Computed values

Q: What does PBEsol ΔSCF on r²SCAN+rVV10 geometries give for a C atom (in a molecule with no bond to the surface; bonded to O and 3 C) of intact adsorbed tBuOH on SiO2 (amorphous, 4.1 surface OH per nm²) (adsorbed at an areal density of 0.69/nm²) (remark: not checked against measurements; one small patch, and a learned potential made the glass; the surface is metastable, as it has a lower form)?
A: The core-level C 1s binding-energy shift (relative to C bonded to O and 3 C in gaseous tBuOH) is 0.06 eV.

Task: estimate the HSE06 ΔSCF on r²SCAN+rVV10 geometries result for a C atom (in C8H25N4Sn; bonded to 3 H and N; C-N 1.47 Å; one of 2 alike) of reacted Sn(NMe2)4 (turned into C8H25N4Sn (with H from the slab, on Hf and O)) on hydroxylated monoclinic HfO2(-111), with 2.3 terminal OH, 2.3 bridging OH and 2.3 H2O per nm² (coverage 0.76 per nm²) (remark: not checked against measurements; other products may be lower).
Answer: carbon 1s binding energy minus that of carbon bonded to 3 hydrogen atoms and one nitrogen atom in gaseous Sn(NMe2)4 -0.10 eV

Q: What does HSE06 ΔSCF on r²SCAN+rVV10 geometries give for a C atom (in C11H13Hf; bonded to 3 H and Hf) of reacted HfCp2Me2 (split into C11H13FHf (with F from the slab, with no bond to the surface) and CH3 (on Si)) on β-Si3N4(0001) surface with 6.0 F and 6.0 NH per nm² (adsorbed at an areal density of 0.67/nm²) (remark: not checked against measurements; other products may be lower)?
A: The core-level C 1s binding-energy shift (relative to C bonded to 3 H and Hf in gaseous HfCp2Me2) is -0.02 eV.

Q: What does PBEsol ΔSCF on r²SCAN+rVV10 geometries give for a C atom (in C4H12N2Sb; bonded to 3 H and N; one of 4 alike) of the adsorbed product of the step Si-H* + Sb(NMe2)3 → Si-Sb(NMe2)2* + HNMe2 on 2×1-reconstructed Si(100) slab with both atoms of every dimer singly H-terminated (adsorbed at an areal density of 0.85/nm²) (remark: not checked against measurements; the product may have lower forms; less sure, as electrons probably drifted into a level that the hole pulls down)?
A: The core-level C 1s binding-energy shift (relative to C bonded to 3 H and N in gaseous Sb(NMe2)3) is -0.93 eV.

Task: estimate the r²SCAN ΔSCF result for F on C's site next to Sc on Si's site in 4H-SiC in P63mc (4H polytype, charge +2, on the C site with 4 Si at 1.88 to 1.90 Å and the Si site with 4 C at 1.88 to 1.89 Å, atom: C with 3 Si at 1.83 to 1.84 Å and 1 Sc at 2.08 Å, 2.1 Å from the defect) (remark: such values missed their lab check).
Answer: C 1s core-level shift relative to the same site in the perfect crystal -0.24 eV, C 1s core-level shift with respect to the site-averaged pristine bulk value -0.27 eV, C 1s BE shift due to initial-state effects, relative to the same lattice site in the pristine bulk -0.17 eV and final-state contribution to the C 1s core-level shift relative to the same site in the perfect crystal -0.07 eV